Calculated properties

crystal, system, theory, remark, isotropic ⁹⁵Mo hyperfine coupling a [MHz], axial ⁹⁵Mo hyperfine coupling b (A∥ = a + 2b) [MHz]
monoclinic HfO2, "point defect Mo_{Hf}, charge +1, spin 1/2, about C1 symmetry, nucleus: Mo with 7 O at 1.89 to 2.26 Å, part of the defect and with the most spin", DD-PBE0 on HSE06 geometries, "transition-metal guests' couplings missed their lab check; the orbital term is left out, and may be large", 87.8, -35.7
Si, "point defect Mo_{i}, charge +1, spin 1/2, about C3v symmetry, nucleus: Mo with 10 Si at 2.43 to 2.80 Å, part of the defect and with the most spin", PBEsol on HSE06 geometries, "transition-metal guests' couplings missed their lab check; sensitive to the k-mesh; rough, as it's sensitive to the k-mesh; the orbital term is left out, and may be large", 6.54, -3.36